Crystal, Space group, System, Method, Lowest optical phonon at the zone centre (negative if imaginary) [cm⁻¹]
BeO, P42/mnm, +0.5% biaxial strain in the (001) plane, Tersoff (force field), 206.4
AgSmO₃, Pm-3m, -, PET-OMat-S (machine-learned potential), -172.9
Y6ScInN8, C2/m, -, SevenNet-0 (machine-learned potential), 87.56
Cd₄Sb₂Se, I4/mmm, -, PET-OMAD-S (machine-learned potential), -55.37